First-principles data

GaAl4N5 (gallium aluminum nitride) (#160)
functional: HSE
computed least direct gap: 4.20 eV
computed band gap with spin-orbit coupling: 3.85 eV
density: 3.88 g/cm³
energy above competing phases: 27 meV/atom

zinc-blende mercury telluride
functional: r2SCAN's bands fitted to HSE06's (with spin-orbit coupling)
band gap of the bands used, in HSE06 with spin-orbit coupling, negative for an overlap: 0.00 eV

Fe-Ni compound Fe2Ni (#139)
functional: G₀W₀@PBEsol
lifetime of electrons at 2 eV by G0W0 from PBEsol: 2.9 fs
inelastic mean free path of electrons at 2 eV by G0W0 from PBEsol: 1.0 nm
inelastic mean free path of electrons at 5 eV by G0W0 from PBEsol: 1.2 nm
lifetime of holes at 2 eV by G0W0 from PBEsol: 2.5 fs
inelastic mean free path of holes at 2 eV by G0W0 from PBEsol: 0.5 nm
ratio of majority to minority electrons' paths at 2 eV by G0W0 from PBEsol: 19.4

LiAu2 (R-3m)
functional: rev-vdW-DF2
volume: 16 Å³/atom

TlAlGeSiO6 (#88)
functional: r²SCAN
density: 4.59 g/cm³
energy above competing phases: 7 meV/atom
cohesive energy: 5.56 eV/atom

Ag2ZnI4 (Fd-3m)
functional: r2SCAN+rVV10
volume: 32 Å³/atom

Sc3Te2Se (#166), (10-10) surface plane
functional: r²SCAN
surface energy: 0.8 J/m2

BaSr3Mn4O12 (barium strontium manganese oxide) (#187)
functional: r2SCAN+U, with HSE06's ε∞
highest vibration at Γ, with the longitudinal shift: 798 cm⁻¹
largest principal refractive index: 2.51

Rb3K3BaHfNb6O21 (#1)
functional: r²SCAN
static permittivity: 44

SrLaBi3Nb2O11Te (P21), (001) surface
functional: r²SCAN
surface energy: 0.6 J/m2

CaAs2O6 (P-31m), (10-11) surface
functional: r²SCAN
surface energy: 0.9 J/m2

Y-Au compound YAu (#63)
functional: r²SCAN
energy of formation: -1.0 eV/atom

BeB2O4 (#2)
functional: Boltzmann equation in r2SCAN
share of the lattice thermal conductivity that is tunnelling between modes at 300 K by the Boltzmann equation in r2SCAN: 0.59 %
ratio of the best direction's lattice thermal conductivity to the worst's at 300 K by the Boltzmann equation in r2SCAN: 1.74
lattice thermal conductivity in its worst direction at 300 K by the Boltzmann equation in r2SCAN: 61.33 W/(m K)
mean width of the phonons, as a share of their frequency, at 300 K by the Boltzmann equation in r2SCAN: 0.30 %
mean lattice thermal conductivity at 300 K by the Boltzmann equation in r2SCAN: 82.34 W/(m K)

Nb3B2C2 (#166)
functional: rev-vdW-DF2
energy of formation: -0.7 eV/atom

Zn2Sn2Sb3As (#5)
functional: r2SCAN+rVV10
volume: 29 Å³/atom

Be3SnTe4 (Pm)
functional: r2SCAN+rVV10
computed band gap: 0.1 eV